DFT results

a (103)-oriented Re2Be surface [No. 140] was studied in r²SCAN, where its γ_surf equals 4.03 J/m2.